CoNiCu3(11-20) surface (R3m, rhombohedral), 7.4 Å film / r²SCAN / density of electronic states g(E) within roughly 0.2 eV on either side of the Fermi level: 0.593 states/eV per atom / spin polarization near the Fermi level: -32.15 % / maximum spin magnetic moment on a single atom: 2.067 Bohr magnetons
Zr2Ru3PdSi3 (Amm2, orthorhombic) / r²SCAN / density of electronic states g(E) within roughly 0.2 eV on either side of the Fermi level: 0.636 states/eV per atom
ReTe2 (rhenium ditelluride) (Pa-3, cubic), (001) slab, 6.5 Å film / vdW-DF2 / density of electronic states g(E) within roughly 0.2 eV on either side of the Fermi level: 0.632 states/eV per atom
HfVGa(100) surface (P4/nmm, tetragonal), 9.2 Å film / r²SCAN-L / density of electronic states g(E) within roughly 0.2 eV on either side of the Fermi level: 1.040 states/eV per atom
hcp cobalt metal(0001) surface (P6_3/mmc, hexagonal), 13.9 Å film / LDA (VWN) / density of electronic states g(E) within roughly 0.2 eV on either side of the Fermi level: 0.902 states/eV per atom / spin polarization near the Fermi level: -59.54 % / maximum spin magnetic moment on a single atom: 1.694 Bohr magnetons
Zr4Ru (I4/m, tetragonal) / v2-sregTM / density of electronic states g(E) within roughly 0.2 eV on either side of the Fermi level: 1.116 states/eV per atom
Bi2AsS(11-20) surface (R-3m, rhombohedral), 4.0 Å film / r²SCAN / density of electronic states g(E) within roughly 0.2 eV on either side of the Fermi level: 0.365 states/eV per atom
Au3Ag8(100) surface (C2/m, monoclinic), 13.1 Å film / PBEsol / density of electronic states g(E) within roughly 0.2 eV on either side of the Fermi level: 0.286 states/eV per atom